Simulation summary

monoclinic CsMoP2S7 in C2, no. 5 was studied in r2SCAN, where its energy of formation equals -0.65 eV per atom.